First-principles data

According to r²SCAN with half a core hole, an O atom (neighbours Ga at 1.81 Å (which has 4 O), Ga at 1.82 Å (4 O), Zn at 2.00 Å (4 O); 2.37 Å from the defect) at an O vacancy (charge +2; the missing O was bonded to 1 In, 1 Ga and 1 Zn; nearest metals Zn at 2.0 Å, In at 2.3 Å, Ga at 2.5 Å, Zn at 3.1 Å and In at 3.3 Å) in amorphous InGaZnO4 quenched at 270 K/ps (1 eV line broadening, absolute energy scale set by the measured peak of ZnO) (remark: such values missed their lab check; a learned potential made the glass) has an onset energy of the oxygen K-edge NEXAFS spectrum at the 0.25 Mb level of 532.54 eV, an absorption-weighted mean photon energy ⟨E⟩ at the O K edge from 528 to 548 eV of 539.22 eV, a location of the 1st of 2 maxima in the O K-edge absorption cross-section of 536.0 eV and an energy position of oxygen K-edge XANES peak 2 of 2 of 541.6 eV.